Simulation summary

## Sr2TiFeO6 [Fm-3m]
DFT-LDA results
remark: doubtful
net magnetic moment: 0.2 μB/atom